Computed values

RPBE//r2SCAN+rVV10 gives (1-ethyl-1,4-cyclohexadiene)(ethylbenzene)ruthenium adsorbed on TiN(111), with a full layer of O in the places of the next N, and H on one O in three (0.93 nm² cell) (remark: not checked against measurements; crowded by its periodic images) an adsorption energy of the intact molecule, negative when bound of 0.50 eV.

r2SCAN+rVV10 gives MoO2Cl2 adsorbed on a full inhibitor layer of butanethiol (bound by BuSH → C4H9S* + ½ H2; 6.1 per nm²), less one molecule per cell, on bare W(110) (1.48 nm² cell) (remark: not checked against measurements; it binds more strongly between the inhibitors; the adsorbed precursor is ionized, so this holds only at about one per cell; the reference layer relaxed to a lower form) an adsorption energy of the intact molecule, negative when bound of -1.06 eV.

r2SCAN+rVV10 gives triisobutylaluminium adsorbed on a full inhibitor layer of aniline (bound by aniline → C6H6N* + ½ H2; 2.6 per nm²), less one molecule per cell, on bare Mo(110) surface (1.54 nm² supercell) (remark: not checked against measurements) an adsorption energy of the intact molecule, negative when bound of -1.89 eV.

optB88-vdW//r2SCAN+rVV10 predicts that bis(hexafluoroacetylacetonato)copper adsorbed on methylated a-SiO2 slab modeling SiOCH, bearing 2.8 Si-CH3 groups and 1.4 OH groups per nm² (2.90 nm² supercell) (remark: not checked against measurements; one patch of a glass that a learned potential made; the slab may have a lower form) has an adsorption energy of the intact molecule, negative when bound of -1.50 eV.